{"compound": "clean Ru(0001) vs. methylated amorphous SiO2 as a proxy for SiOCH, with Si-CH3 and OH densities of 2.8 and 1.4 nm⁻²", "system": "initial uptake of bis(ethylcyclopentadienyl)ruthenium after the inhibitor trimethoxy(propyl)silane (100 Pa; a layer with a one-molecule gap in each cell wherever it stays), at 10 Pa precursor", "method": "transition-state theory on r2SCAN+rVV10 (no better than guessing on published processes)", "remark": "this method missed its lab check on sticking probabilities; first steps on ideal surfaces, not a film's selectivity; one patch of a glass that a learned potential made; the limits are for a further step that takes 1 s or no time; the slab may have a lower form; this approach missed its lab check on selectivity; uptake on SiOCH may be too high", "lower limit of log_10[R_uptake(Ru(0001))/R_uptake(SiOCH)] at 150 °C": 18.8, "log10(uptake rate on Ru(0001) / uptake rate on SiOCH) at 150 °C, upper limit": 22.8}